| formula | system | method | remark | N 1s BE shift, ref. N bonded to 2 C and Ta in gaseous Ta(NMe2)5, averaged over 5 such atoms [eV] | initial state contribution to the N 1s XPS shift relative to N bonded to 2 C and Ta in Ta(NMe2)5 vapour, mean of 5 such atoms [eV] | screening contribution to the N 1s binding-energy shift relative to N bonded to 2 C and Ta in pentakis(dimethylamido)tantalum vapour, averaged over 5 such atoms [eV] |
|---|---|---|---|---|---|---|
| hydroxylated (-111) facet of m-HfO2 bearing 2.3 terminal and 2.3 bridging OH groups plus 2.3 adsorbed H2O per nm² | N atom (in C8H24N4Ta; bonded to 2 C and Ta; one of 3 alike) of the adsorbed product of the step O-H* + Ta(NMe2)5 → O-Ta(NMe2)4* + HNMe2, surface coverage 0.76 nm⁻² | r2SCAN ΔSCF on r2SCAN+rVV10 geometries | not checked against measurements; the product may have lower forms | -0.25 | 0.76 | -1.01 |